First-principles data

When the (001) facet of AgHg2InSe4 (I-42m, No. 121) is calculated with DFT (r2SCAN), the surface energy γ is 0.13 J/m².
When the (0001) facet of AlB2 (P6/mmm, No. 191) is calculated with DFT (r2SCAN) (remark: on (0001), nearest to Al), the activation barrier E_a for dissociative adsorption of H2(g) calculated with the r2SCAN functional is 0.306 eV and the energy of the H2 dissociation transition state with the r2SCAN functional is 0.31 eV.
We ran DFT (r2SCAN) on Zr3BiTe (P4/nmm, No. 129) and found that its net magnetic moment μ is 0.00 μB/atom.
When LuInO3 (Ibca, No. 73) is calculated with DFT (r2SCAN), the E_f is -2.83 eV/atom.